Simulation summary

Formula, Symmetry, Theory, Formation energy from the elements [eV/atom]
RbRu2O5(OH), Imm2, r2SCAN+rVV10, -1.11
tetragonal Mg12Ni2Cd3, "I4/mmm, no. 139", r2SCAN meta-GGA, -0.09